Computed values

(11-20)-oriented InGa2As2Sb surface in P3m1, 6.4 Å film; DFT-LDA; electron affinity χ: 4.82 eV
GeSi2N4 in Pm, Al substituting for Ge (site 1 of 2), 1 in 4; PET-OMat-S (machine-learned potential); substitution energy E_sub: -1.61 eV
CuAu-ordered Ga2PAs in P-4m2, C substituting for P, 1 in 8; vdW-DF (remark: doubtful: it includes the strain energy of another functional's geometry); substitution energy E_sub: 2.65 eV
GaBNSb in P3m1, (11-20) surface, 3.4 Å film; DFT (PBE); IP: 4.55 eV
(100)-oriented Ag2GeS3 surface in Cmc21, 11.7 Å film; DFT-LDA; electron affinity χ: 4.78 eV
Ir3PtAg4 in P-6m2; revPBE; magnetic moment: 0.14 Bohr magnetons per atom
Ag5AuInSn in I212121; PET-MAD-S 1.6 (machine-learned potential); V/N: 18.7 Å^3/atom
(100)-oriented LaSbTe surface in P4/nmm, 4.4 Å film; DFT-LDA; IP: 5.11 eV
(11-20)-oriented SrPbCl4 surface in R-3m, 5.0 Å film; r²SCAN+rVV10+SOC (remark: doubtful: it includes the strain energy of another functional's geometry); surface energy: 0.26 J/m^2
(110)-oriented CsCl-type thallium iodide surface in Pm-3m, 14.9 Å film; DFT (PBEsol); theoretical minimum vertical band gap: 1.679 eV; vs measured: bulk TlI (Cmcm): band gap = 2.79 eV
zinc-blende cadmium telluride in F-43m, point defect Mn_Cd, 1 in 16; HSE06 hybrid DFT; largest atomic spin magnetic moment: 4.423 Bohr magnetons
HfTi3O8 in C222, N substituting for O (site 2 of 3), 1 in 24; DFT-LDA (remark: doubtful); total magnetic moment per cell: 1 Bohr magnetons